Computed values

2H-AlN film 3 microns thick doped at 1 x 10^16 cm^-3 | VASP (PBE) | breakdown voltage (BV) 1630 V | peak electric field at breakdown 5.74 MV/cm | decimal logarithm of the current density due to tunnelling at breakdown -4.98 A/cm² | v<sub>drift</sub> of electrons at breakdown 0.844 10⁷ cm/s